DFT results

When H(ads) on Rh(111) predosed with I to 5.0 atoms per nm² (surface cell area 1.01 nm²) is calculated with rev-vdW-DF2, the q_ads (Bader) is -0.14 e, the adsorption-induced work function change is 0.01 eV and the top harmonic vibrational frequency of the adsorbed species is 1207 1/cm. When MoO2Cl2 on GaN(10-10) with full OH coverage of the top Ga atoms and full H coverage of the top N atoms (one per atom) (non-dissociative adsorption, θ = 1.01 nm⁻²) is calculated with r²SCAN+rVV10, the adsorbate net charge from Bader analysis is -0.11 e and the adsorption-induced vacuum level shift is 1.10 eV. When SiH3N(CH3)2 adsorbed on Si-terminated CoSi2(111) precovered with 1.8 PF3 per nm² (1.12 nm² cell) is calculated with rev-vdW-DF2, the q_ads (Bader) is 0.04 e, the adsorption-induced work function change is -0.92 eV and the top harmonic vibrational frequency of the adsorbed species is 3060 1/cm. When SiH2Cl2 adsorbed on Co/Si-terminated CoSi(100) precovered with 3.4 CH2CHCH2 per nm² (1.17 nm² cell) is calculated with rev-vdW-DF2 (remark: the layer rearranges into a higher form than its reference, and a lower one may exist; an adsorbed state may be short-lived; it may split as it lands), the q_ads (Bader) is -0.30 e, the adsorption-induced work function change is 0.51 eV and the top harmonic vibrational frequency of the adsorbed species is 2085 1/cm. When Ni(CH2CHCH2)Cp adsorbed on Ni-terminated δ-Ni2Si(100) (axes b < a < c) precovered with 4.8 I per nm² (surface cell area 1.05 nm²) is calculated with rev-vdW-DF2, the q_ads (Bader) is 0.23 e, the adsorption-induced work function change is -0.80 eV and the top harmonic vibrational frequency of the adsorbed species is 3144 1/cm. We ran rev-vdW-DF2 on (CH3)2NNH2 on Cp-precovered Ru(0001) (1.9 Cp/nm²) (surface cell area 1.59 nm²) and found that its q_ads (Bader) is 0.12 e, its adsorption-induced work function change is -0.65 eV and its top harmonic vibrational frequency of the adsorbed species is 3315 1/cm. When Ir(100) with adsorbed cyclo-C(CH3)CH(O)CHCCH is calculated with rev-vdW-DF2, the q_ads (Bader) is -0.76 e, the ΔΦ upon adsorption (1 adsorbate per 1.19 nm²) is -0.87 eV and the top harmonic vibrational frequency of the adsorbed species is 3062 1/cm. When Cl adsorbed on the Si-terminated (112) surface of tetragonal MoSi2 with 6.5 preadsorbed Br atoms per nm² (surface cell area 1.24 nm²) is calculated with rev-vdW-DF2 (remark: the surface itself rearranges; the layer has a lower arrangement that the search missed), the q_ads (Bader) is -0.68 e, the adsorption-induced work function change is -0.09 eV and the top harmonic vibrational frequency of the adsorbed species is 271 1/cm. We ran rev-vdW-DF2 on NbCl5 adsorbed on Si-terminated NbSi2(10-12) precovered with 5.2 I per nm² (surface cell area 1.53 nm²) and found that its q_ads (Bader) is -0.46 e, its adsorption-induced work function change is 0.37 eV and its top harmonic vibrational frequency of the adsorbed species is 411 1/cm. When NH2 on GaAs(110) with full OH coverage of the top Ga atoms and full H coverage of the top As atoms (one per atom) (non-dissociative adsorption, θ = 0.74 nm⁻²) is calculated with r²SCAN+rVV10 (remark: the surface is metastable, as it has a lower form; at best metastable, as a reacted form is lower in r2SCAN+rVV10; a bond of the surface opens), the adsorbate net charge from Bader analysis is -0.36 e, the adsorption-induced vacuum level shift is -0.19 eV and the adsorbate spin magnetic moment from Hirshfeld partitioning (absolute value) is 0.26 μB. When CH3C(O)CHCHCHCH adsorbed on Pt(111) is calculated with rev-vdW-DF2, the q_ads (Bader) is -0.07 e, the ΔΦ upon adsorption (1 adsorbate per 1.29 nm²) is -0.81 eV and the top harmonic vibrational frequency of the adsorbed species is 3048 1/cm. We ran rev-vdW-DF2 on adsorbed Al(C2H5) on θ-CuAl2(101) with mixed Al/Cu termination and found that its q_ads (Bader) is 0.45 e, its ΔΦ upon adsorption (1 adsorbate per 1.41 nm²) is -0.13 eV and its top harmonic vibrational frequency of the adsorbed species is 2983 1/cm.